First-principles data

Q: What does PBEsol give for the (001) A15 W surface (8.2 Å film)?
A: The mean nearest-neighbour (NN) spacing is 2.517 angstrom, the separation of the film's two opposite outermost atomic planes is 7.244 angstrom and the closest atom–atom distance is 2.361 angstrom.

Q: What does LDA give for the (11-20) Zr2AlC MAX phase surface (8.2 Å film)?
A: The mean nearest-neighbour (NN) spacing is 2.294 angstrom, the separation of the film's two opposite outermost atomic planes is 6.432 angstrom and the closest atom–atom distance is 2.143 angstrom.

Q: What does PBE give for the (111) bcc Fe surface (4.9 Å film)?
A: The mean nearest-neighbour (NN) spacing is 2.409 angstrom, the separation of the film's two opposite outermost atomic planes is 3.871 angstrom and the closest atom–atom distance is 2.376 angstrom.

Q: What does PBEsol give for the (100) FeCo4 surface [C2/m] (3.6 Å film)?
A: The mean nearest-neighbour (NN) spacing is 2.363 angstrom, the separation of the film's two opposite outermost atomic planes is 2.610 angstrom and the closest atom–atom distance is 2.353 angstrom.